When the third transition state in the aqueous cleavage of the Ti-O bond of Ti(OH)3-OSi(OH)3 (a cluster model of a silicate of Ti) by HF2⁻ (3 further explicit waters, etchant at 1 mol/L, a path on which the metal first binds the new group; at this point: 2 H transfers) is calculated with ωB97M-V/SMD//B3LYP-D4, the Ti-O WBO (bond to leaving group) is 0.39, the IAO partial charge of the central Ti is 1.58 e and the IAO partial charge of the leaving oxygen atom is -0.95 e.
When the fifth transition state in the aqueous cleavage of the Ti-O bond of Ti(OH)3-OTi(OH)3 (a cluster model of TiO2) by H2O2 (keeping its O-O bond) (3 further explicit waters, etchant at 1 mol/L, a path on which the metal first binds the new group; at this point: Ti-O breaks) is calculated with ωB97M-V/SMD//B3LYP-D4, the Ti-O WBO (bond to leaving group) is 0.07, the IAO partial charge of the central Ti is 1.46 e and the IAO partial charge of the leaving oxygen atom is -0.83 e.
When TS2 (Ti–O bond cleavage, TiO₂ model cluster Ti(OH)₃-OTi(OH)₃, aqueous HF + H₃O⁺ etchant) (3 further explicit waters, etchant at 1 mol/L, its parts already together, a path on which the metal first binds the new group; at this point: H transfer) is calculated with ωB97M-V/SMD//B3LYP-D4, the Ti-O WBO (bond to leaving group) is 0.53, the IAO partial charge of the central Ti is 1.45 e and the IAO partial charge of the leaving oxygen atom is -0.78 e.
When the second transition state in the aqueous cleavage of the Ti-O bond of Ti(OH)3-OTi(OH)3 (a cluster model of TiO2) by two HF (3 further explicit waters, etchant at 1 mol/L, its parts already together, a path on which the metal first binds the new group; at this point: 2 H transfers) is calculated with ωB97M-V/SMD//B3LYP-D4, the Ti-O WBO (bond to leaving group) is 0.85, the IAO partial charge of the central Ti is 1.51 e and the IAO partial charge of the leaving oxygen atom is -0.74 e.